trigonal ordered Hg<sub>0.5</sub>Zn<sub>0.5</sub>Se (P3m1), biaxial ε<sub>∥</sub> = +0.8%, (0001) plane by SevenNet-0 (machine-learned potential) → strain energy per atom 0.838 meV atom⁻¹, avg. in-plane stress (+ = tension) 0.616 GPa